With r²SCAN, we obtain for RbBa(NH₂)₃ (C2/c, No. 15) an effective electron mass at 3° to the ab-plane normal of 0.42 mₑ, an electron effective mass along a direction 3° from [100] of 0.48 mₑ and an effective electron mass in the b direction of 0.53 mₑ. Calculations on Li₅SbO₅ (C2/m, No. 12) with r²SCAN yield an effective electron mass in the b direction of 0.50 mₑ, an effective electron mass at 12° to the ab-plane normal of 0.52 mₑ and an electron effective mass along a direction 12° from [100] of 0.72 mₑ. Calculations on AmS₂O₉ (P1̄, No. 2) with r²SCAN yield an effective electron mass m*e (∥ [11̄1]) of 2.7 mₑ. With r²SCAN+rVV10, we obtain for lead(IV) oxide (P2₁/m, No. 11) a me* at 2° from the (100) plane normal of 7.8 mₑ, an effective electron mass in the b direction of 8.2 mₑ and an electron effective mass at 2° from the c axis of 21 mₑ. Calculations on YAgS2 (I41md) with r²SCAN yield a me* (∥ ab) of 0.34 mₑ and an electron effective mass along [001] of 0.23 mₑ. Calculations on lithium hydrogen selenite (P2₁2₁2₁, No. 19) with r²SCAN yield an effective electron mass in the b direction of 1.1 mₑ, an electron effective mass along [001] of 3.2 mₑ and an electron effective mass along [100] of 7.6 mₑ. Calculations on Rb₃YAc₂S₆ (C2/m, No. 12) with r²SCAN+rVV10 yield an effective electron mass in the b direction of 0.55 mₑ, a me* at 14° from the (100) plane normal of 0.58 mₑ and an electron effective mass at 14° from the c axis of 0.69 mₑ. Calculations on ScInWO₆ (P3̄1c, No. 163) with r²SCAN yield a me* (∥ ab) of 1.2 mₑ and an electron effective mass along [001] of 1.3 mₑ. Calculations on C₈H₅BrN₄ (P2₁/c, No. 14) with r²SCAN+rVV10 yield an electron effective mass along a direction 10° from [100] of 3.5 mₑ, an effective electron mass at 10° to the ab-plane normal of 11 mₑ and an effective electron mass in the b direction of 16 mₑ. With r²SCAN+U, we obtain for NaNiGaF₆ (P4₂nm, No. 102) a me* (∥ ab) of 44 mₑ and an electron effective mass along [001] of 49 mₑ. With r²SCAN, we obtain for CaSe2O6 (P21/c) an electron effective mass along a direction 16° from [100] of 1.3 mₑ, an effective electron mass at 16° to the ab-plane normal of 4.0 mₑ and an effective electron mass in the b direction of 11 mₑ. Calculations on CaTi₃O₇ (Pnma, No. 62) with r²SCAN yield an electron effective mass along [001] of 0.92 mₑ and an effective electron mass in the b direction of 1.1 mₑ. With r²SCAN, we obtain for La₂WO₆ (Pmn2₁, No. 31) an electron effective mass along [001] of 1.2 mₑ, an electron effective mass along [100] of 1.8 mₑ and an effective electron mass in the b direction of 4.1 mₑ. Calculations on RbSF₅ (Pnma, No. 62) with r²SCAN yield an electron effective mass along [100] of 1.1 mₑ, an effective electron mass in the b direction of 1.6 mₑ and an electron effective mass along [001] of 2.2 mₑ. With r²SCAN+rVV10, we obtain for C₁₆H₁₃ClFN₃O₂S (P1̄, No. 2) an electron effective mass at 10° from the b axis of 2.4 mₑ and a me* at 10° from the (100) plane normal of 9.4 mₑ. Calculations on Gd₂Ni₂O₅ (P4/mmm, No. 123) with r²SCAN+U yield a me* (∥ ab) of 0.94 mₑ and an electron effective mass along [001] of 0.81 mₑ. Calculations on Bi3SbO7 (P-1) with r²SCAN yield an electron effective mass at 10° from the c axis of 0.56 mₑ, an electron effective mass at 17° from the b axis of 0.93 mₑ and a me* at 11° from the (100) plane normal of 1.6 mₑ. With r²SCAN, we obtain for RbPH₂ (C2/c, No. 15) an effective electron mass in the b direction of 0.46 mₑ, a me* (⊥ bc) of 0.49 mₑ and an electron effective mass along [001] of 0.81 mₑ. With r²SCAN, we obtain for Rb₃Mg₂PaO₆ (C2/m, No. 12) an effective electron mass m*e (∥ [101]) of 5.1 mₑ and an effective electron mass in the b direction of 34 mₑ. Calculations on AgC₄NH₃I (P1̄, No. 2) with r²SCAN+rVV10 yield a me* at 8° from the (100) plane normal of 2.5 mₑ, an effective mass mn* for electrons 17° away from [011] of 4.2 mₑ and an effective mass mn* for electrons 7° away from [011̄] of 35 mₑ. With r²SCAN+rVV10, we obtain for BaIn₂Te₄ (I4/m, No. 87) a me* (∥ ab) of 0.43 mₑ and an electron effective mass along [001] of 0.26 mₑ. With r²SCAN+rVV10, we obtain for AgIn₂SbTe₂ (I4̄m2, No. 119) a me* (∥ ab) of 0.032 mₑ and an electron effective mass along [001] of 0.044 mₑ. With r²SCAN+U+rVV10, we obtain for Li₂HgMnBr₆ (R3, No. 146) a me* (∥ ab) of 0.51 mₑ and an electron effective mass along [001] of 0.54 mₑ. Calculations on stannite Ag₂CdGeSe₄ (I4̄2m, No. 121) with r²SCAN+rVV10 yield a me* (∥ ab) of 0.064 mₑ and an electron effective mass along [001] of 0.097 mₑ.